Simulation summary

We ran DFT (LDA) on the (010) surface of GaAl4PAs4 [Imm2] (10.0 Å film) (remark: doubtful: it includes the strain energy of another functional's geometry) and found that its surface energy is 0.92 J/m2.
When the (100) face of YAsO [No. 44] (7.8 Å thick layer) is calculated with DFT-PBEsol, the surface energy is 0.87 J/m2.
We ran EAM (force field) on the (001) surface of Ag3Al [C2/c] (7.0 Å film) and found that its surface energy is 0.94 J/m2.
When the (001) face of lanthanum aluminate [No. 15] (11.3 Å thick layer) is calculated with PBEsol+D3, the surface energy is 1.00 J/m2.
We ran r2SCAN+D4 on the (11-20) face of ordered Hg0.5Zn0.5S0.75Te0.25 [No. 156] (10.1 Å thick layer) (remark: doubtful: it includes the strain energy of another functional's geometry) and found that its surface energy is 0.19 J/m2.
When the (101) surface of V5Si3 [I4/mcm] (6.3 Å film) is calculated with DFT-PBEsol, the surface energy is 2.66 J/m2.
We ran PET-OMat-S (machine-learned potential) on the (11-20) face of Cr3N [No. 182] (9.2 Å thick layer) and found that its surface energy is 2.67 J/m2.
We ran DFT-r2SCAN on the (11-20) surface of Co3Ag [P-6m2] (6.4 Å film) and found that its surface energy is 1.57 J/m2.
We ran DFT-r2SCAN on the (010) face of Hf2S3 [No. 12] (21.2 Å thick layer) and found that its surface energy is 0.76 J/m2.
We ran PET-OMat-S (machine-learned potential) on the (001) face of YbNi4As2 [No. 136] (9.2 Å thick layer) and found that its surface energy is 1.51 J/m2.
When the (11-20) face of Ru2PtNiAl4 [No. 166] (4.2 Å thick layer) is calculated with HSE03 (remark: doubtful: it includes the strain energy of another functional's geometry), the surface energy is 2.18 J/m2.
We ran DFT-PBEsol on the (110) surface of Ir2CoPt [P4mm] (7.6 Å film) and found that its surface energy is 3.00 J/m2.
When the (111) face of L12-ordered AgCu3 (8.6 Å thick layer) is calculated with TM (remark: doubtful: it includes the strain energy of another functional's geometry), the surface energy is 1.60 J/m2.
We ran SevenNet-0 (machine-learned potential) on the (110) face of SrSc4Zn5 [No. 123] (9.6 Å thick layer) and found that its surface energy is 0.83 J/m2.
We ran PET-OMat-S (machine-learned potential) on the (100) face of CaHfIr [No. 129] (6.7 Å thick layer) and found that its surface energy is 1.14 J/m2.
We ran r2SCAN+rVV10 on the (010) surface of Ba2SrAg [Pnma] (11.1 Å film) and found that its surface energy is 0.45 J/m2.